1. NaBiTi2O6 (C2/m): PBE formation energy from the elements -2.43 eV atom⁻¹
2. Sn2SO3 (R-3m): LDA (remark: doubtful: it includes the strain energy of another functional's geometry) formation energy from the elements -1.47 eV atom⁻¹